According to r2SCAN, GeSi3 (P-6m2) (-1% biaxial strain in the (0001) plane) has a volume of 20.3 Å³ per atom. According to LDA (VWN), tetragonal RbCl$_2$F (P4/mmm) has a calculated band gap of 2.36 eV.